First-principles data

- thallium zirconium chloride (Tl2ZrCl6) in P21/c: r2SCAN+rVV10 min. optical phonon freq. (Γ point) 18 cm-1, ω_max(Γ) with LO–TO splitting 345 cm-1, inverse effective dielectric constant (1/ε∞ − 1/ε_0) 0.198
- PbSeO4 in P21/c: r2SCAN+rVV10 magnetic moment 0.0 Bohr magnetons per atom